Computed values

| Crystal | System | Theory | Remark | Mn impurity moment [Bohr magnetons] |
|---|---|---|---|---|
| Mn substituting for Cu at the (101)[010] symmetric tilt grain boundary in θ-CuAl2 | 1.08 solute atoms per nm² | LDA | a lower structure of the clean boundary exists; the solute's site lies off the boundary plane; the functionals differ on the solute's moment | 1.13 |
| Mn guest atoms at the symmetric (11-23)[1-100] tilt boundary of hcp Ru | substituting for Ru, 3.63 solute atoms per nm² | GGA-PBEsol | - | 3.02 |
| Mn at the Σ3 STGB (boundary plane (111), tilt axis [1-10]) in bcc Mo | substituting for Mo, 2.91 solute atoms per nm² | r²SCAN | the functionals differ on the solute's moment | 2.15 |
| Mn at the Σ13 (431)[-111] symmetric tilt grain boundary in fcc Cu | substituting for Cu, 1.02 solute atoms per nm² | GGA-PBEsol | - | 3.83 |
| Mn substituting for Al at the Σ3 (112)[1-10] symmetric tilt grain boundary in CsCl-type RuAl | 1.15 solute atoms per nm² | r²SCAN | the functionals differ on the solute's moment | 3.00 |